Calculated properties

Formula  Space group  Theory  Result  measured
cubic WHgRa2O6  Fm-3m, #225  HSE06  enthalpy of formation -2.13 eV atom⁻¹  -
tetragonal zinc nickel cyanide (ZnNi(CN)4)  P4_2/mmc, #131  r2SCAN  cell volume per atom 35.6 Å3/atom  -
orthorhombic Li3SiO3F  Cmc2_1, #36  r2SCAN  D_calc 2.47 g/cc; energy above the convex hull of competing phases 18 meV per atom; E_coh 5.18 eV atom⁻¹  -
trigonal lithium silicofluoride (Li2SiF6)  P-31m, #162  r2SCAN  magnetic moment per atom 0.00 μB per atom  -
tetragonal PdTh2C2  I4/mmm, #139  anisotropic Eliashberg theory in PBEsol, with spin-orbit coupling  superconducting transition temperature from anisotropic Eliashberg theory including spin-orbit coupling 0.2 K  -
tetragonal Pd5H4  I4/m, #87  PET-OMAD, Reuss's bound at 300 K, on a structure that the potential relaxed and DFT didn't  MLFF Reuss bound on the bulk modulus at T = 300 K 172.7 GPa  -
orthorhombic PdHfSi  Pnma, #62  r2SCAN  enthalpy of formation -0.98 eV atom⁻¹  -
trigonal BiBrF2  P-3m1, #164  HSE06  calculated energy band gap 2.82 eV  -
hexagonal Mo5N6  P6_3/mcm, #193  r2SCAN  cell volume per atom 10.4 Å3/atom  -
orthorhombic Pu2MnN3  Immm, #71  r2SCAN  D_calc 12.28 g/cc; energy above the convex hull of competing phases -107 meV per atom; E_coh 5.38 eV atom⁻¹; density of states at the Fermi energy 0.49 per eV per atom  -
AuIn  P63/mmc  r2SCAN  D_calc 11.59 g/cc; energy above the convex hull of competing phases -20 meV per atom; E_coh 3.19 eV atom⁻¹; density of states at the Fermi energy 0.41 per eV per atom  -
rhombohedral GST225 (Ge2Sb2Te5)  R-3m, #166  r²SCAN+rVV10  enthalpy of formation -0.08 eV atom⁻¹  Ge2Sb2Te5 (layered tetradymite-like, P-3m1): formation enthalpy -96.16 kJ/mol (298 K, silver-saturated, extrapolated from 455-505 K, EMF of galvanic cells)